Calculated properties

Crystal	Case	Method	Remark	ΔE‡ from the separately adsorbed reactants [eV]
reaction H2O* + O* → 2 OH* on Ru/Si-terminated CsCl-type RuSi(110)	-	r²SCAN+rVV10//rev-vdW-DF2	the same calculation in rev-vdW-DF2 missed its lab check	0.40
reaction ScCl3* + Al* → ScCl2* + AlCl* on Al/Sc-terminated Al3Sc(111) precovered with 16.4 Al per nm²	lateral cell area: 1.16 nm²	r²SCAN+rVV10//rev-vdW-DF2	the same calculation in rev-vdW-DF2 missed its lab check on clean surfaces' barriers; the surface itself rearranges; the layer rearranges into a lower form than its reference; an adsorbed state may be short-lived	0.82